r2SCAN gives tetragonal CaSc<sub>4</sub>Au<sub>5</sub> in P4/mmm a DOS(E<sub>F</sub>) of 0.56 per eV per atom.
r2SCAN gives Ca2Cu4Zn3Ga in P-4m2 a DOS(E<sub>F</sub>) of 0.42 per eV per atom.
r2SCAN predicts that trigonal Sc<sub>2</sub>Mg<sub>3</sub>Pd<sub>4</sub> in P-3m1 has a DOS(E<sub>F</sub>) of 0.54 per eV per atom.
r2SCAN predicts that hexagonal Y<sub>4</sub>P<sub>3</sub>Te in P6<sub>3</sub>/mmc has a DOS(E<sub>F</sub>) of 0.19 per eV per atom.
r2SCAN predicts that orthorhombic Tm<sub>4</sub>Zn<sub>5</sub>Ge<sub>6</sub> in Cmc2<sub>1</sub> has a DOS(E<sub>F</sub>) of 0.072 per eV per atom.
r2SCAN predicts that Cu5Ga in R32 has a DOS(E<sub>F</sub>) of 0.28 per eV per atom.
r2SCAN gives hexagonal Ba<sub>2</sub>Sr<sub>3</sub>Al<sub>5</sub>Ge in P-6m2 a DOS(E<sub>F</sub>) of 0.26 per eV per atom.
r²SCAN+rVV10 gives CaYIn2Te4 in P2/m a DOS(E<sub>F</sub>) of 0.45 per eV per atom.
r2SCAN gives orthorhombic EuNiAs<sub>2</sub> in Cmcm a DOS(E<sub>F</sub>) of 0.47 per eV per atom.
r²SCAN+U gives CeAm2O4 in Pbam a DOS(E<sub>F</sub>) of 1.13 per eV per atom.
r2SCAN gives orthorhombic BaCaCuGe<sub>2</sub>Si in Fmmm a DOS(E<sub>F</sub>) of 0.16 per eV per atom.
r2SCAN gives orthorhombic UMoB<sub>4</sub> in Pbam a DOS(E<sub>F</sub>) of 0.45 per eV per atom.
r2SCAN gives orthorhombic Zr<sub>3</sub>Pd<sub>4</sub>P<sub>3</sub> in Pnma a DOS(E<sub>F</sub>) of 0.47 per eV per atom.
r2SCAN gives cubic MnCoRuAl in F-43m a DOS(E<sub>F</sub>) of 0.40 per eV per atom.
r2SCAN gives Pd5Se in C2/m a DOS(E<sub>F</sub>) of 0.80 per eV per atom.
r2SCAN gives orthorhombic HfZrCoCu in Amm2 a DOS(E<sub>F</sub>) of 0.62 per eV per atom.